DFT results

At the PBEsol+DMFT level, MgTi2Ta [Cmmm] shows a maximum long-time d-shell magnetic moment in the paramagnetic phase of 0.293 Bohr magnetons, a largest instantaneous d-shell magnetic moment of 1.707 Bohr magnetons and a quasi-particle mass in units of the bare band mass of 1.220.
At the PBEsol+DMFT level, KVTe3 [C222_1] shows a maximum long-time d-shell magnetic moment in the paramagnetic phase of 0.304 Bohr magnetons, a largest instantaneous d-shell magnetic moment of 1.968 Bohr magnetons and a quasi-particle mass in units of the bare band mass of 1.285.
According to PBEsol+DMFT, GeCu2O4 [C2/c] (under uniaxial strain of +1.2% in the [100] direction) has a maximum long-time d-shell magnetic moment in the paramagnetic phase of 0.861 Bohr magnetons and a largest instantaneous d-shell magnetic moment of 0.942 Bohr magnetons.
According to PBEsol+DMFT, D019 TiAl3 has a maximum long-time d-shell magnetic moment in the paramagnetic phase of 0.180 Bohr magnetons, a largest instantaneous d-shell magnetic moment of 1.672 Bohr magnetons and a quasi-particle mass in units of the bare band mass of 1.137.
At the PBEsol+DMFT level, Zr2NbTe2 [I4/mmm] shows a maximum long-time d-shell magnetic moment in the paramagnetic phase of 0.158 Bohr magnetons, a largest instantaneous d-shell magnetic moment of 1.755 Bohr magnetons and a quasi-particle mass in units of the bare band mass of 1.071.
According to PBEsol+DMFT, Fe7Al2 [P-3m1] (+3.6% (0001) biaxial strain) has a maximum long-time d-shell magnetic moment in the paramagnetic phase of 2.386 Bohr magnetons and a largest instantaneous d-shell magnetic moment of 2.658 Bohr magnetons.
According to PBEsol+DMFT, NiCuPb2 [P-3m1] has a maximum long-time d-shell magnetic moment in the paramagnetic phase of 0.082 Bohr magnetons, a largest instantaneous d-shell magnetic moment of 0.972 Bohr magnetons and a quasi-particle mass in units of the bare band mass of 1.201.
According to PBEsol+DMFT, Ni3In [Pm-3m] has a maximum long-time d-shell magnetic moment in the paramagnetic phase of 0.198 Bohr magnetons, a largest instantaneous d-shell magnetic moment of 1.000 Bohr magnetons and a quasi-particle mass in units of the bare band mass of 1.907.